First-principles data

* RaNi2S4 (space group P21/m): DFT-HSE06 calculated least direct gap 2.18 eV, calculated band gap with spin-orbit coupling 2.01 eV, calculated least direct gap with spin-orbit coupling 2.17 eV
* tetragonal BaEuZr2O6 (space group #123): DFT-r2SCAN mean electron effective mass 0.51 electron masses
* monoclinic manganese orthoarsenate (space group #14): DFT-HSE06 calculated least direct gap 3.46 eV
* tetragonal MgAg14Sn (space group #123): DFT-r2SCAN states at Fermi level with spin-orbit coupling 0.24 per eV per atom
* triclinic LiVHP2O7 (space group #2): r2SCAN+U shifted to the HSE06 gap refractive index at long wavelengths 1.65, electronic permittivity 2.72, refractive index at 589 nm 1.66, birefringence at long wavelengths 0.052, birefringence at 589 nm 0.053, Abbe number 69
* NaTlWCl6 (space group P-31c): r2SCAN+U+rVV10 mean electron effective mass 8.80 electron masses
* monoclinic Ag13In5 (space group #6): DFT-r2SCAN mean Bader charge (Ag) -0.12 e, mean Bader charge (In) 0.32 e
* orthorhombic Ca3IrAg2 (space group #65): DFT-r2SCAN calculated band gap 0.00 eV
* monoclinic Ag6Au3In2 (space group #12): DFT-r2SCAN formation energy -0.11 eV per atom
* tetragonal YNiGa6 (space group #123): DFT-r2SCAN shear modulus 36.5 GPa, Young's modulus 96.9 GPa, Poisson ratio 0.33, density 6.82 g/cm³, hydrostatic bulk modulus 92.8 GPa, universal anisotropy index 0.32
* hexagonal Mg3In3Sn (space group #176): DFT-r2SCAN absorption of a small sphere in water (400 to 700 nm) 3.8 μm²/μm³, absorption of a small sphere in water (700 to 1350 nm) 1.0 μm²/μm³
* Y2MgSe4 (space group Pnma): r2SCAN+rVV10 volume 27.8 Å³ per atom